r2SCAN+rVV10//rev-vdW-DF2 gives atomic N adlayer on Al/Ru-terminated RuAl(110) (lateral cell area: 1.01 nm²) (remark: not checked against measurements; the surface itself rearranges; the slab's lower magnetic state isn't used) a ΔE_f per adsorbate at 11.8 nm^-2 vs. N₂(g), mean of -0.26 eV.

LAK on r2SCAN geometries predicts that an O atom (bonded to 3 In; 2.98 Å from the defect) at an O vacancy (charge +2; the missing O was bonded to 3 In; nearest metals In at 2.1 Å, In at 2.2 Å, In at 2.5 Å, In at 3.4 Å and In at 3.8 Å) in amorphous In2O3 (remark: such values missed their lab check; a learned potential made the glass) has a ¹⁷O quadrupolar coupling constant C_Q of 5.00 MHz.

HSE06 hybrid DFT gives a pair made of substitutional Ge on the Zr site and a F interstitial in baddeleyite (zirconia) (charge 0, spin 1/2, about C1 symmetry, nucleus: F with 3 Zr at 2.15 to 2.64 Å and 3 O at 2.40 to 2.46 Å, part of the defect, 2.4 Å from the atom with the most spin) (remark: a lower, rearranged state exists) a ∫(ρ↑ − ρ↓) dV over the atom's Voronoi cell of 0.000 electrons and an atomic p spin population ρ_p (PAW sphere) of 0.001 electrons.

r2SCAN+rVV10 gives In_3 on unpassivated Ge(100) p(2×2) (buckled-dimer reconstruction) (most stable of the structures adsorbed flat) (remark: may include a change of the surface itself) a smallest In-In separation within the cluster of 2.93 Å, a nearest-neighbour distance to surface Ge of 2.71 Å, a Bader charge transfer from the cluster to the support (positive when the cluster loses electrons) of 1.00 e, a total Hirshfeld spin moment of the cluster of 0.0 Bohr magnetons and an adhesion energy relative to the free cluster frozen in its supported geometry (positive = bound) of 5.90 eV.

DD-r2SCAN predicts that substitutional Cr on the B site in zinc-blende boron arsenide (overall spin moment 3 μB when the defect charge is 0, 4 μB when it is -1) has a total mass-weighted distortion ΔQ (0/-1) of 2.40 amu^½ Å and a max. atomic displacement, 0/-1 of 0.17 Å.

r2SCAN meta-GGA gives a Ga atom (bonded to 4 O; 3.97 Å from the defect) at interstitial H (charge +1; as a hydroxyl; nearest metals Ga at 2.4 Å, Ga at 2.4 Å, Ga at 2.6 Å, Ga at 2.9 Å and Ga at 2.9 Å) in a-Ga-Zn-O (cation ratio Ga:Zn = 2:1) (remark: such values missed their lab check; a learned potential made the glass; includes a lasting rearrangement of the glass) a ⁷¹Ga QCC (C_Q) of -10.6 MHz and a quadrupolar asymmetry parameter η_Q of 0.54.

r2SCAN ΔSCF on r2SCAN+rVV10 geometries gives a surface Ta atom (bonded to 10 Ta, and to Cl of the adsorbate; 0.1 Å above the adsorbate-free surface's top heavy atom; one of 6 alike) beside reacted Cl2 (split into 2 × Cl (on Ta)) on bare Ta(110) surface (adsorbed at an areal density of 0.81/nm²) (remark: other products may be lower) a Ta 4f7/2 binding energy (referenced to the Fermi level, calibrated to one measured line) of 22.06 eV, a tantalum 4f7/2 core-electron binding energy shift (ΔCEBE) from the same level in the substrate of 0.50 eV, a Ta 4f7/2 BE shift from the substrate line (initial-state part only) of 0.61 eV and a final-state contribution to the Ta 4f7/2 core-level shift relative to the substrate peak of -0.11 eV.

rev-vdW-DF2 predicts that the band of the rock of CH3 bonded to N (mixed with the antisymmetric deformation of CH3 bonded to N; the highest in wavenumber of 4 such; 2 modes per cell) at the reacting site after the step N-H* + Hf(NMe2)4 → N-Hf(NMe2)3* + HNMe2 on a-Si₃N₄ surface model with NH₂ and NH terminations (areal densities of 4.3 and 4.3 nm⁻², respectively) (A_cell = 1.2 nm²) (remark: such values missed their lab check in r2SCAN+rVV10; one small patch, and a learned potential made the glass; the product may have lower forms) has an intensity-weighted ⟨ν̃_harm⟩ of 1234 1/cm.

r2SCAN+rVV10 gives the band of the C-H stretch of CH2 bonded to C and two Ru (the higher in wavenumber of 2 such; 2 modes per cell) at the reacting site after the step Et* → CH2=CH2* + H* (earlier: Et is adsorbed alone) on pristine Ru(0001) (A_cell = 1.0 nm²) (remark: such values missed their lab check in r2SCAN+rVV10; the product may have lower forms) a position of the band's lowest-lying mode in the harmonic approximation of 3109 1/cm and a highest harmonic frequency in the band of 3122 1/cm.

rev-vdW-DF2 gives H₂(ad) → 2 H(ad) on the hfac-precovered Ir(211) surface, 2.2 hfac per nm² (1.82 nm² cell, hfac: hexafluoroacetylacetonate) (remark: this method missed its lab check on clean surfaces' barriers; the saddle is mainly another motion than the bond's breaking) a reverse barrier referenced to the products adsorbed separately of 0.91 eV.

HSE06 on r2SCAN geometries gives C-site N impurity at the 90-degree Shockley partial dislocation in cubic carbon (Fd-3m, #227) (Burgers vector 1/6⟨112⟩, line along ⟨110⟩, glide plane (111), core structure: glide set, with the double-period reconstruction, one defect per 10.1 Å of line) (remark: the same calculation in r2SCAN missed its lab check in Si) a defect–dislocation binding energy at midgap E_F, q = 0 at the core and q = +1 in the bulk, positive for attraction of 1.44 eV, a dislocation binding energy of the defect with charge +1, positive if attractive of 0.43 eV, a dislocation binding energy of the defect with charge 0, positive if attractive of 2.23 eV and a dislocation binding energy of the defect with charge -1, positive if attractive of 3.19 eV.

rev-vdW-DF2 gives CH₃C* → CH₃* + C* on Al/Cu-terminated θ-CuAl₂(101) a d(C–C) at the saddle point for the bond being cleaved of 2.23 Å, a rigid-slab imaginary frequency at the first-order saddle point, given as a positive number of 506 1/cm, a q_Bader(ads) at the TS of -2.56 e and a ΔE_ZPE‡ for the forward reaction of -0.10 eV.